Calculated properties

Compound  Symmetry  System  Method  Remark  Result
S substituting for Al at the (211) twin boundary in θ-CuAl2  -  1.36 solute atoms per nm²  LAK + Landauer transport  the same calculation in r2SCAN missed its lab check on pure metals' clean boundaries; may include another fault beside the boundary; may not be converged  increase in resistance-area product over the clean boundary 0.154 fΩ m²; specific resistance 1.10 fΩ m²; mean electron reflectivity 50.7 %; area-normalized Landauer conductance 0.4602 ×10¹⁵ S/m²
monoclinic HfO<sub>2</sub> (P21/c) with uncompensated O vacancies on 1.56% of O sites  -  epitaxially constrained to the polar phase's +2% biaxially strained (111) plane, in its own most stable orientation, Hf<sub>32</sub>O<sub>63</sub> cell  r²SCAN+rVV10  -  average volume per cation 33.06 Å³; mean in-plane stress (tensile positive) -2.4 GPa
the gas-phase dissociation SiF3(NEtMe) → SiF3 + NEtMe  -  -  ωB97M-V//ωB97X-D3(BJ)  not checked against measurements  bond cleavage energy at 0 K 4.56 eV
SrCd  No. 221  r2SCAN-relaxed structure  LAK + Boltzmann transport with a constant mean free path  the same calculation in r2SCAN missed its lab check  weak-field ordinary Hall coefficient at 295 K 0.768 ×10⁻¹⁰ m³/C
gaseous AlH(tBu)  -  name: (tert-butyl)hydridoaluminium  ωB97M-V//ωB97X-D3(BJ)  -  cation energy change on optimisation from the neutral molecule's geometry -0.70 eV; energy of the optimised anion relative to the vertically formed anion -0.32 eV
amorphous-phase Y<sub>2</sub>Si<sub>2</sub>O<sub>7</sub>  -  reaction Si-O + H2O → Si-OH + H-O of one molecule with one Si-O bond, at one 1.62 Å bond between the attacked Si (bonded to 4 O) and the leaving O (bonded to 1 Si and 2 Y, at 94° and 126° to the bond), selected for its low transition state  transition-state theory on r²SCAN+rVV10  not checked against measurements; a learned potential made the glass; other bonds change too; the search is unsure in glasses with a metal; includes the molecule's move from another atom, where it may react more easily; the attacked bond doesn't fully break; no tunnelling or back reaction  log10(k/s⁻¹) at 400 °C, with the molecule already next to the bond 2.7; log10(k/s⁻¹) at 900 °C, with the molecule already next to the bond 7.0
isolated C⁰–Cl⁰ atom pair  -  collision: head-on, energy: CM frame, electronic state: lowest found  scalar-relativistic PBE0  not checked against measurements  distance of closest approach at 1000 eV 0.3078 angstrom; distance of closest approach at 3000 eV 0.1785 angstrom
RuSb  Pnma  (011) top surface, current along [100], single crystal with fully diffuse surfaces  r²SCAN + a Boltzmann size-effect model  not checked against measurements; its bulk resistivity comes from a calculation that missed its lab check  electrical resistivity as a 5 nm thin film at 295 K 118 uOhm cm; electrical resistivity as a 10 nm thin film at 295 K 107 uOhm cm; electrical resistivity as a 20 nm thin film at 295 K 101 uOhm cm
an adlayer of OH on Mo(321)  -  1.11 nm² cell  RPBE//rev-vdW-DF2  at best metastable in rev-vdW-DF2  mean formation energy per adsorbate at 16.2 per nm², against H<sub>2</sub>O(g) and H<sub>2</sub>(g) -0.68 eV
bare AlN(10-10)  -  surface Al atom (bonded to 3 N, and to N of the adsorbate; level with the adsorbate-free surface's top heavy atom; one of 2 alike) beside reacted SiH(NMe2)3 (split into C4H13N2Si (on Al and N) and C2H6N (on Al)), coverage 1.08 per nm²  HSE06 ΔSCF on r²SCAN+rVV10 geometries  its lab check passed, but had no case like this; other products may be lower  Al 2p3/2 binding energy shift relative to the substrate peak 0.14 eV
gas-phase reaction InCl2 → InCl + Cl  -  -  PBE0-D3(BJ)  not checked against measurements  BDE at 298 K 191.1 kJ mol⁻¹; reaction entropy ΔS<sub>r</sub> (298 K, 1 bar) 102 J/(mol K)
amorphous In-Ga-Zn oxide (In:Ga:Zn = 1:3:2)  -  O vacancy (charge +2)  r2SCAN meta-GGA  not checked against measurements; a learned potential made the glass; without the cell's charged background, about 0.2 eV higher per unit of positive charge; with the core hole its sign may differ; some sites include a lasting rearrangement of the glass  initial-state O 1s binding energy shift (averaged over O atoms within 4 Å of the defect, relative to the same atoms in the defect-free structure, mean of 19 sites) 0.17 eV; defect-induced change in the average initial-state 1s binding energy of the same oxygen atoms within 4 Å of the defect (minimum across 19 sites) -0.01 eV; highest of 19 per-site averages of the initial-state O 1s XPS binding energy shift for oxygen within 4 Å of the defect, with respect to the same atoms in its absence 0.52 eV
4-cation-layer free-standing (100) slab of NaCl-type MgO (Fm-3m)  -  without adsorbed species  HSE06 on r²SCAN+rVV10 geometries  not checked against measurements  specific surface energy (mean of both faces) 0.98 J m-2; energy relative to the bulk rock salt (Fm-3m) phase 267.1 meV per cation; size of the vacuum-level shift from one face to the other 0.00 eV
water attack facilitated by NH<sub>3</sub>(aq) on the SiN_x model cluster Si(NH<sub>2</sub>)<sub>3</sub>-NHSiH<sub>3</sub> with rupture of the Si–N bond  -  3 additional explicit water molecules, 1 M etchant, associative mechanism  PBE0-D3(BJ)/SMD//B3LYP-D4  this method missed its lab check  complexation free energy at 25 °C (reactant complex minus separated reactants) 10.4 kJ mol⁻¹; relative Gibbs energy of the intermediate adduct (25 °C, separated reactants taken as zero) 57.1 kJ mol⁻¹; free energy of the second transition state (Si–N bond breaking and hydrogen transfer) with respect to the isolated reactants at 25 °C 55.2 kJ mol⁻¹; Gibbs energy ΔG of the post-reactive complex relative to the reactants at infinite separation (25 °C) -32.0 kJ mol⁻¹
hydrogenated amorphous silicon nitride (SiN:H) with 20% H (modelled as Si44N62H26)  -  reaction Si-N + H2 → Si-H + H-N of one molecule with one Si-N bond, at one 1.78 Å bond picked for a low product, with the attacked Si bonded to 4 N, and the leaving N to 3 Si at angles of 124° and 124° to the bond  rev-vdW-DF2 on r²SCAN+rVV10 geometries  the same calculation in r2SCAN+rVV10 missed its lab check on reaction energies; the glass is a bond-switching model  overall reaction energy from the free gas molecule and guest-free glass to the product (negative if downhill) -0.53 eV
amorphous In-Ga-Zn-O (In:Ga:Zn = 2:1:1)  -  O atom (bonded to 1 In and 1 Ga; to 1 In and 2 Ga without the defect; 1.69 Å from the defect) at an O vacancy holding two H (charge +2; as one H on metal and a hydroxyl; the missing O was bonded to 2 Ga and 1 Zn; nearest metals Ga at 1.8 Å, Ga at 1.9 Å, Zn at 2.1 Å, Ga at 2.5 Å and Ga at 3.7 Å)  LAK on r²SCAN geometries  such values missed their lab check; a learned potential made the glass  ¹⁷O quadrupole coupling constant (C_Q) -4.44 MHz
(0001) face of α-quartz (SiO<sub>2</sub>), originally adsorbate-free and capped by Si-O-Si bridges, with 1.4 × 10¹⁴ O atoms/cm² each replaced by 2 F  -  1.44 nm² surface cell  HSE06//r²SCAN+rVV10  -  vacuum-referenced VBM of the slab's upper half -10.00 eV; E<sub>LUMO</sub> − E<sub>vac</sub> for the upper half of the slab -1.53 eV
amorphous Al2O3 between TiN(001) electrodes with 5.2 more O per nm²  -  added O atom (bonded to 5 Ti at 2.06 to 2.25 Å; in the electrode's outer plane) at O on N's site (in the electrode's outer plane) in a stack  PBEsol ΔSCF on r²SCAN geometries  atoms' shifts narrowly missed their lab check; one small model of the interface; the stack has a lower, rebuilt form; the shift's zero is unsure by a few tenths of an eV  E<sub>B</sub>(O 1s) − ⟨E<sub>B</sub>⟩(O 1s in defect-free amorphous Al<sub>2</sub>O<sub>3</sub>, 3–5.5 Å from the metal) -0.15 eV; O 1s initial-state BE shift relative to the average for atoms between 3 and 5.5 Å from the metal in pristine amorphous Al<sub>2</sub>O<sub>3</sub> 1.61 eV; core-hole screening contribution to the O 1s binding energy shift, referenced to the average over sites 3–5.5 Å from the metal in defect-free a-Al<sub>2</sub>O<sub>3</sub> -1.76 eV
BCl(ads) on Co(0001)  -  -  rev-vdW-DF2  -  shortest B-Co distance (adsorbate B, surface Co) 2.00 angstrom; B–Cl bond length in the adsorbate 1.74 angstrom
4H-SiC (P63mc) with N on 2.78% of the Si sites (1.3×10²¹ cm⁻³)  -  periodic array of neutral dopants, site beside 4 C (quasi-cubic), at the undoped r2SCAN lattice, second-lowest competing form, moved to the site beside 4 C (hexagonal), site symmetry 3m  r2SCAN meta-GGA  not checked against measurements  energy relative to the preferred form with site symmetry m 0.16 eV; average distance from N to its nearest neighbors 1.816 angstrom; shortest N nearest-neighbor distance 1.618 angstrom; longest N nearest-neighbor bond length 2.411 angstrom; displacement of the N atom from its ideal lattice site 0.33 angstrom; total moment μ<sub>tot</sub> per dopant 1 Bohr magnetons
CH<sub>2</sub>NH<sub>2</sub>* decomposition to CHNH<sub>2</sub>* + H* over Mo/N-terminated β-Mo<sub>2</sub>N(001)  -  -  harmonic transition-state theory on optB88-vdW//rev-vdW-DF2  the same calculation in rev-vdW-DF2 missed its lab check on barriers  log10 of the reverse rate constant in s⁻¹ at 300 °C, per site at unit coverages 6.9
oxygen vacancy in amorphous In–Ga–Zn–O (In:Ga:Zn = 2:3:1)  -  sample #8, 174 atoms  HSE06 (relaxed in HSE06) + transition-state theory with r²SCAN prefactors  a learned potential made the glass; not checked against measurements; the highest saddle's energy is only estimated; corrected for the glass's own relaxation  activation energy of the defect diffusion coefficient, charge +2, 100–400 °C 1.20 eV; log10 of the diffusion pre-exponential factor D<sub>0</sub> in cm²/s, charge state +2, 100 to 400 °C -1.6
a-Al<sub>2</sub>O<sub>3</sub> (7.2 OH/nm²)  -  reaction O-H* + MoCl5 → O-MoCl4* + HCl at a full inhibitor layer of HCOOH (bound by HCOOH + OH* → CHO2* + H2O; 4.5 per nm²), 1.11 nm² supercell, gas pressure 10 Pa  transition-state theory on HSE06-D3(BJ)//r²SCAN+rVV10  not checked against measurements; an unconfirmed saddle; one patch of a glass that a learned potential made; other bonds change too; the slab has a lower form; with estimated vibrations  log10(net TOF / s⁻¹) at 250 °C, without competing reactions -7.9; log10(net TOF / s⁻¹) at 400 °C, without competing reactions -6.4; log10(net TOF / s⁻¹) at 550 °C, without competing reactions -5.5
one Cd atom on free-standing graphene with a trivacancy  -  -  RPBE on r²SCAN+rVV10 geometries  not checked against measurements; leaving the opening costs more; this method shows no barrier at that structure  barrier to cross the sheet from its most stable binding site -0.24 eV